Computed values

compound & symmetry & system & theory & remark & result \\
\hline
cubic nickel monoaluminide & Pm$\bar{3}$m, No. 221 & C interstitial defect, p(CH$_{4}$) = p(H$_{2}$) = 1 bar, assuming no compound formation & r2SCAN & not checked against measurements & log₁₀ solubility of C (C/host atomic ratio) at 100 °C -49.5; log₁₀ solubility of C (C/host atomic ratio) at 400 °C -24.9; log₁₀ solubility of C (C/host atomic ratio) at 800 °C -13.3 \\
V_O–H complex near the a-Al$_{2}$O$_{3}$/a-InGaZnO$_{4}$ interface & - & a-Al$_{2}$O$_{3}$ side of interface 1, d = 1.2 Å & r2SCAN & one site in one model; one charge is only metastable; the glass itself may hold the carrier; the passivant doesn't stay bonded at the defect; includes a wider rearrangement of the stack; the same calculation in HSE06 missed its lab check & ε(+3/+1) − E$_{VBM}$, a-InGaZnO$_{4}$ 2.12 eV \\
AlCl3 adsorbed on germanium (100)-(2×1) terminated with one H per dimer atom & - & molecular adsorption, coverage 0.78 nm⁻² & HSE06-D3//r2SCAN+rVV10 & not checked against measurements & E$_{ads}$ (vs. ½ Al$_{2}$Cl$_{6}$) -0.34 eV \\
(Zn, Hf) co-doped layered hexagonal AlN with 16.7% Zn and 16.7% Hf on the cation sites, layers held flat & - & zero external stress, random alloy modelled by one Al$_{32}$Zn$_{8}$Hf$_{8}$N$_{48}$ SQS & r2SCAN & not checked against measurements & E − E$_{wz}$ 171.4 meV per formula unit \\
single Fe atom on free-standing monolayer 1H-MoTe$_{2}$ with one Te of the top layer substituted by O & - & - & rev-vdW-DF2 on r2SCAN+rVV10 geometries & not checked against measurements; a trap on the path costs more to leave; from below, a trap on the path costs more to leave; assumes that the spin changes freely; this method shows no barrier at that structure & E$_{b}$(bottom→top) through the sheet, referenced to the landing site -0.26 eV \\
bare (110) face of tungsten & - & HfI4 adsorbed on a full inhibitor layer of butanethiol (bound by BuSH → C4H9* + S* + ½ H2; 2.7 per nm²), less one molecule per cell,, 1.48 nm² supercell & r2SCAN+rVV10 & - & nearest-neighbour distance from the molecule's Hf to surface W 2.86 Å; nearest-neighbour distance from the molecule's Hf to inhibitor S 2.52 Å; Δz of the precursor's Hf from the undisturbed layer's top heavy atom, positive above it -2.1 Å; net molecular charge in the adsorbed state (Bader partitioning) -0.34 e \\
H-terminated Si(111) (one H per surface Si atom) & - & etch step (*Si)GeH2F + HCl(g) → *SiH + GeH2ClF(g) (HCl breaking the last Ge-Si back bond), 1.15 nm² surface cell & r2SCAN+rVV10 & its k-points omit Γ, so the gap may be too wide & lowest unoccupied energy level of the slab relative to vacuum after the reaction step and removal of any gaseous product -3.62 eV \\
amorphous multicomponent oxide with In, Ga and Zn cations in a mole ratio of 10:1:1 & - & In atom (bonded to 5 O at 2.04 to 2.39 Å), quenched, defect-free, sample ID 1 & LAK on r2SCAN geometries & such values missed their lab check, which had only other elements; a learned potential made the glass; the sign means little, as η is near 1 & ¹¹⁵In quadrupolar coupling constant C_Q -84 MHz \\
4H-silicon carbide & - & Mn substitutional on Si, 4H polytype, charge 0, spin 3/2, on the hexagonal site of Si, about C3v symmetry, nucleus: C with 3 Si at 1.84 to 1.85 Å and 1 Mn at 2.00 Å, 2.0 Å from the atom with the most spin & HSE06 & may be spin-contaminated & ¹³C hyperfine tensor eigenvalue with the smallest absolute value -2.28 MHz; A(¹³C) principal value (second largest in magnitude) -2.28 MHz; principal ¹³C hyperfine coupling constant of largest magnitude 6.52 MHz; core contribution to A$_{iso}$(¹³C) -0.45 MHz \\
gas-phase dissociative electron attachment e⁻ + VEtCl3 → VEtCl2 + Cl⁻ & - & - & ωB97M-V//ωB97X-D3(BJ) & not checked against measurements & minimum energy thermochemically required for the reaction at 0 K -0.42 eV \\
gas-phase dissociation Nb(SiH3)Cl4⁺ (rearranged) → NbCl4 + SiH3⁺ & - & - & ωB97M-V//ωB97X-D3(BJ) & not checked against measurements & ΔE$_{diss}$(0 K) 1.96 eV \\
HfO$_{2}$ (amorphous, 6.7 surface OH per nm²) & - & surface Hf atom (bonded to 6 O, and to O of the adsorbate; 3.2 Å below the adsorbate-free surface's top heavy atom) beside intact adsorbed iPrOH, 0.84 nm⁻² coverage & PBEsol ΔSCF on r2SCAN+rVV10 geometries & its lab check passed, but had no case like this; one small patch, and a learned potential made the glass; its calibration, in a metal, may not carry over; less sure for a transition metal in a compound & Hf 4f7/2 BE (vs. E$_{vac}$ of the adsorbate-free surface, one-point calibration to experiment) 20.44 eV \\